Calculated properties

Compound & Symmetry & Functional & Reflectance (λ = 450 nm) [%] & Reflectance (λ = 550 nm) [%] & Reflectance (λ = 633 nm) [%] & Reflectance (λ = 650 nm) [%] \\
\hline
Ca$_2$CuAs$_2$ & C2/m & r²SCAN & 43 & 41 & 40 & 40 \\